{"formula": "α-cristobalite SiO2(101) with 4.9 Cl per nm²", "case": "HfCl4 adsorbed, 1.63 nm² cell", "xc": "optB88-vdW//r²SCAN+rVV10", "remark": "not checked against measurements", "ΔE_ads for the molecularly adsorbed state (negative = stable) [eV]": -0.48}